Simulation summary

Q: What does r2SCAN meta-GGA give for La dissolved in zirconium diboride (ZrB₂) (P6/mmm, #191) (Δμi ≤ 0 and vacancy E_f ≥ 0 as the only bounds on the rich limits, no limits from other compounds) (remark: this method missed its lab check; may not be converged with the cell's size; this route is in doubt)?
A: The Zr-rich equilibrium activation enthalpy of diffusion via V_Zr, with its most stable site as the zero of energy is 11.00 eV and the activation energy for Zr-vacancy-mediated diffusion at equilibrium under B-rich conditions, referenced to the most stable site is 7.80 eV.

Task: estimate the optB86b-vdW on r2SCAN geometries result for dissolved K in ZrN (Fm-3m) (rich limits set by the pure elements or spontaneous vacancies, ignoring other compounds) (remark: the same calculation in r2SCAN missed its lab check).
Answer: Zr-rich equilibrium activation enthalpy of diffusion via V_Zr, with its most stable site as the zero of energy 6.96 eV and activation energy for Zr-vacancy-mediated diffusion at equilibrium under N-rich conditions, referenced to the most stable site 4.14 eV